Simulation summary

Al2Ba3Si2 (space group No. 71), germanium incorporated on the silicon sublattice (Ge_Si), with 10% germanium / RPBE / density of states within about 0.4 eV of the Fermi level: 0.490 states/eV per atom
Co2CuAg (space group P-6m2), Au substituting for Co (next to 6 Co and 6 Cu), 25% Au / PBE / density of states within about 0.4 eV of the Fermi level: 0.874 states/eV per atom / spin polarisation near the Fermi level: -63.11 % / largest spin moment on one atom: 1.783 μB
Hf3ZrN4 (space group Cm), neutral C interstitial, 40-atom cell / PBEsol / density of states within about 0.4 eV of the Fermi level: 0.246 states/eV per atom
Cu2La (space group No. 191), yttrium incorporated on the lanthanum sublattice (Y_La), 1/12 substitution / PBE / density of states within about 0.4 eV of the Fermi level: 0.650 states/eV per atom
GaInPSb (space group No. 160), neutral vacant gallium site (Va_Ga), 28-atom host supercell / LDA / density of states within about 0.4 eV of the Fermi level: 0.175 states/eV per atom
AsNbPTa (space group No. 44), tin incorporated on the arsenic sublattice (Sn_As), with 20% tin / PBE+SOC / density of states within about 0.4 eV of the Fermi level: 0.313 states/eV per atom
Sn2Ge3Si3 (space group Pm), neutral Ge-on-Sn antisite (site 1 of 2), 32-atom cell / r2SCAN / density of states within about 0.4 eV of the Fermi level: 0.054 states/eV per atom
C5Nb3W3 (space group No. 8) / revPBE / density of states within about 0.4 eV of the Fermi level: 0.402 states/eV per atom